{"formula": "beta-TiCu3", "xc": "PET-OMAD-S (machine-learned potential)", "min. optical phonon freq. at Γ (imag. as negative) [cm-1]": 113.1}